DFT results

WNi2 (Immm, #71), neutral missing Ni atom, simulation box of 27 atoms by HSE → density of states within about 0.4 eV of the Fermi level 0.433 states/eV per atom
Sc5P4O (I4, #79), La incorporated on the Sc sublattice (13-fold site), 1 out of 15 by SOGGA11 → density of states within about 0.4 eV of the Fermi level 0.235 states/eV per atom